Calculated properties

According to optB88-vdW//rev-vdW-DF2, the reaction Ni(tmeda)Cl2* + H* → Ni(tmeda)Cl* + HCl* on Ni-terminated δ-Ni2Si(100) (axes b < a < c) (tmeda: tetramethylethylenediamine) (remark: this method puts whole depositions too far uphill) has a reaction energy (each species adsorbed separately) of -0.14 eV.